a-Si3N4 slab terminated by NH2 (4.3 nm⁻²) and NH (4.3 nm⁻²), reaction NH2* + HexSH → C6H13S* + NH3 (HexSH = hexanethiol), 1.16 nm² cell
functional: rev-vdW-DF2//r2SCAN+rVV10
remark: r2SCAN+rVV10 missed its lab check on barriers; a higher saddle may lie on the way; its edge-sharing tetrahedra may be unusually reactive; one patch of a glass that a learned potential made; the slab has a lower form
activation energy from the adsorbed state: 0.93 eV
E_TS relative to the separated reactants: 0.12 eV

OH-terminated SiO2(101) (α-cristobalite, single silanols, 4.9 OH nm⁻²), etch step (*O)2TiF2 + HF(g) → (*O)TiF3 + *OH (HF breaking the Ti-O back bond; once the site has reacted with 1 HF; Ti in place of the reacting Si atom; the site also has a dative bond to *OH), 1.63 nm² cell
functional: HSE06-D3(BJ)//r2SCAN+rVV10
remark: r2SCAN+rVV10 missed its lab check on barriers
activation barrier relative to the adsorbed reactants: 0.65 eV
TS energy relative to isolated reactants: -0.02 eV
activation energy E_a of the reverse reaction from an intermediate: 0.35 eV

2×1-reconstructed clean Si(001), reaction Ge2H6(g) → GeH3* + GeH3* (dissociative adsorption; the two halves go to facing atoms of two dimer rows) at whichever two nearby dimer atoms give the lowest path (bare Si and bare Si), 2.36 nm² cell
functional: rev-vdW-DF2//r2SCAN+rVV10
remark: r2SCAN+rVV10 missed its lab check on barriers; a state with two lone dangling bonds may have a lower, spin-polarized form
activation barrier relative to the adsorbed state: 0.60 eV
E_TS relative to separated reactants: -0.08 eV
backward reaction barrier: 1.76 eV
max(E_j − E_i) over all states i and later states j of the reaction path: 0.60 eV

a-HfO2 with a surface OH coverage of 6.7 per nm², reaction O-H* + SiMe3(NMe2) → O-SiMe3* + HNMe2 (SiMe3(NMe2) = (dimethylamino)trimethylsilane), 1.19 nm² cell
functional: optB88-vdW//r2SCAN+rVV10
remark: r2SCAN+rVV10 missed its lab check on barriers; one patch of a glass that a learned potential made
activation energy from the adsorbed state: 0.73 eV
E_TS relative to the separated reactants: -0.45 eV

clean Ge(100) surface in the p(2×2) buckled-dimer reconstruction, etch step NF3(g) → F (on 1 Ge) + NF2 (on 1 Ge) (NF3 breaking its N-F bond), 1.28 nm² cell
functional: RPBE//r2SCAN+rVV10
remark: not checked against measurements
activation barrier relative to the adsorbed state: 0.13 eV
transition state energy with respect to the separated reactants: 0.32 eV
backward reaction barrier: 2.80 eV
largest cumulative energy rise between any state and a later one on the reaction pathway: 0.32 eV

otherwise Cl-covered Si(001)-2×1, reaction C2H2(g) → C2H2* (addition to dangling bonds; one C atom bonds to each site) at the two atoms of one dimer (bare Ge and bare Ge), 2.36 nm² cell
functional: r2SCAN+rVV10
remark: this method missed its lab check on barriers
activation barrier relative to the adsorbed state: 0.21 eV
E_TS relative to separated reactants: -0.55 eV
backward reaction barrier: 1.75 eV